First-principles data

Formula  Space group  Case  Functional  Remark  Result
Ru(tmm)(CO)3 adsorbed on Ru(0001) precovered with 7.5 NH per nm²  -  1.59 nm² cell, tmm: trimethylenemethane  RPBE//rev-vdW-DF2  the same calculation in rev-vdW-DF2 missed its lab check on clean surfaces; an adsorbed state may be short-lived  adsorption energy difference from the bare surface (positive if weaker) 1.39 eV
gaseous CaCl⁻  -  singlet, anion of: calcium monochloride  ωB97X-D3(BJ)  -  charge on the Ca atom from Hirshfeld population analysis (HPA) -0.47 e; charge on the Cl atom from Hirshfeld population analysis (HPA) -0.53 e
gas-phase reaction Hf(CH3)2Cp2 + SiCl(OSiH3)3 → Hf(CH3)Cp2Cl + Si(CH3)(OSiH3)3  -  second reactant: a molecular model of a chloride; surface modeled: silica  transition-state theory with Eckart tunneling on ωB97M-V//ωB97X-D3(BJ)  not checked against measurements; part of the path wasn't followed, so the barrier may be higher  high-pressure-limit log₁₀(reaction efficiency per collision) at 100 °C -24.7; high-pressure-limit log₁₀(reaction efficiency per collision) at 200 °C -21.3; high-pressure-limit log₁₀(reaction efficiency per collision) at 300 °C -19.1; high-pressure-limit log₁₀(reaction efficiency per collision) at 400 °C -17.6
Q³ α-cristobalite SiO₂(101) surface (4.9 SiOH nm⁻²)  -  band of the O-H stretch of OH bonded to Si (2 modes per cell) at the reacting site before the step O-H* + Si(nPr)Cl3 → O-Si(nPr)Cl2* + HCl, A_cell = 1.6 nm²  DFT (PBEsol)  such values missed their lab check in r2SCAN+rVV10  intensity-weighted ⟨ν̃_harm⟩ 3588 cm-1
amorphous InGaZnO_x (In/Ga/Zn molar ratio 5/1/6)  -  O atom (bonded to 2 In and 1 Zn; to 2 In and 2 Zn without the defect; 2.74 Å from the defect) at an O vacancy (charge +2; the missing O was bonded to 2 In and 1 Zn; nearest metals Zn at 2.1 Å, In at 2.4 Å, In at 2.4 Å, Zn at 3.0 Å and In at 3.3 Å)  HSE06 on r2SCAN geometries  such values missed their lab check; a learned potential made the glass; includes a lasting rearrangement of the glass  oxygen-17 quadrupolar coupling C_Q 5.01 MHz
rhombohedral molybdenum disulphide  -  Ta in an interstitial position  G0W0@r2SCAN + r2SCAN+rVV10 relaxation energies  a lower state may be missing; spin-orbit coupling matters here, and is left out; less sure for a partly filled d or f shell; a charge may not be stable; not converged with the cell's size; not checked against measurements  (+2/+1) level relative to the valence band maximum 0.53 eV
Ru(chd) adsorbed on Al-terminated RuAl(100)  -  chd: 1,3-cyclohexadiene  r2SCAN+rVV10//rev-vdW-DF2  the same calculation in rev-vdW-DF2 missed its lab check  formation energy E_f with respect to solid ruthenium and gaseous CH₄ and H₂ 6.26 eV
Pt₅Bi₈I₃  C2/m, #12  r2SCAN-relaxed structure, b < c < a  r2SCAN+SOC + Boltzmann transport with a constant mean free path  the same calculation in r2SCAN missed its lab check; without dispersion, so weakly bound layers or chains may lie too far apart; so anisotropic that a polycrystal's value can lie far from the mean  directionally averaged low-field Hall coefficient R0 at T = 295 K 22.5 ×10⁻¹⁰ m³/C
amorphous TiO2 with 4.1 OH per nm²  -  reaction O-H* + Ti(NMe2)4 → O-Ti(NMe2)3* + HNMe2 (Ti(NMe2)4 = tetrakis(dimethylamido)titanium) at a full inhibitor layer of aniline (bound by aniline + OH* → C6H6N* + H2O; 2.7 per nm²), 1.46 nm² cell  r2SCAN+rVV10  not checked against measurements; one patch of a glass that a learned potential made; the top may be a constrained point on the way into the layer  transition-state level, with the zero of energy at the separated reactants -0.75 eV; ΔE‡ (from the adsorbed state) 0.38 eV
ScF₂ + F channel of gas-phase ScF₃ dissociation  -  -  B2GP-PLYP-D3(BJ)//ωB97X-D3(BJ)  not checked against measurements  bond cleavage energy at 0 K 6.79 eV
oxygen interstitial in the subsurface region of CoSi₂(111) (Si-terminated)  -  O coverage 10.1 atoms/nm² (5 per cell), most weakly bound atom at its most stable subsurface site within 2.58 Å of the surface, the rest staying adsorbed  BEEF-vdW on rescaled rev-vdW-DF2 geometries  the same calculation in rev-vdW-DF2 missed its lab check on pure metals; the thin clean slab is slightly more stable with its upper planes slid; the layer reconstructs the surface, and other reconstructions may be lower; metastable, as a structure with a displaced host atom lies over 1 eV lower; reference state: metastable, as a structure with a displaced host atom lies lower  energy relative to the O adatom 1.06 eV
gas-phase dissociation Hf(NMe2)3(OEt) → Hf(NMe2)2(OEt) + NMe2  -  -  B2GP-PLYP-D3(BJ)//ωB97X-D3(BJ)  not checked against measurements  bond cleavage energy at 0 K 4.15 eV
CH₃CHCHC(CH₃)O on the (110) surface of molybdenum  -  -  rev-vdW-DF2  this method missed its lab check  ΔE_ads (negative for stable adsorption) -3.06 eV; formation energy relative to CH₄(g), H₂O(g) and H₂(g) 2.34 eV
aqueous cleavage of the Hf-O bond of Hf(OH)3-OTi(OH)3 (a cluster model of doped or mixed HfO2) by H2O2 (keeping its O-O bond)  -  microsolvated by 3 extra waters, 1 mol/L etchant, metal binds the entering ligand first  r2SCAN-D4/SMD//B3LYP-D4  this method missed its lab check; the change with temperature is unreliable; the metal has fewer neighbors than in many solids, so may react far more easily than its film; the metal may hold too few waters; ωB97M-V's barriers on metals are below measured ones; forms with a further bridge, which can be much lower, were left out  log10(k_Eyring/s⁻¹) per bond at 80 °C with 1 mol/L etchant 2.3
fluorinated (0001) surface of α-Al₂O₃ with a bridging F density of 15.3 nm⁻²  -  -  HSE06 ΔSCF on r2SCAN+rVV10 geometries  its lab check passed, but had no case like this  interior O 1s XPS peak position (ca. 3 Å deep) on a vacuum-referenced binding-energy scale calibrated with one measured line 538.25 eV
HZO (HfZrO₄)  Pc, #7  Si on the Hf site adjacent to H in an interstitial position, C1-symmetric defect in the +1 charge state, polar orthorhombic host with alternating hafnium and zirconium (001) planes  HSE06 at r2SCAN's lattice  the structure may be metastable in r2SCAN  H-O bond distance at the defect site 0.971 Å; H···O distance from the defect H atom to the nearest acceptor it points toward 1.904 Å; average distance between the defect Si atom and 5 neighboring O atoms 1.814 Å